DFT results

Compound  Space group  Case  Theory  Result
Ni3CuSn3  Cm, no. 8  -  r2SCAN meta-GGA  shortest interatomic distance 2.440 Å
KNaC2(010) surface  Pnma, no. 62  d_slab = 10.9 Å  HSE06 hybrid DFT  electron affinity (EA) 0.9 eV
Fe3Al  -  (10-10) thin film, ~9 Å thick ({10-10} of the parent hexagonal lattice), outermost Fe replaced by Mn  r2SCAN meta-GGA  DOS within ~0.2 eV of E_F 0.651 states/eV per atom; spin polarization ratio near the Fermi energy -36.16 %; highest spin moment of any atom 3.083 Bohr magnetons
Na3LaCl6  R-3  (11-20) surface, 10.5 Å film  DFT (PBEsol)  electron affinity (EA) 3.1 eV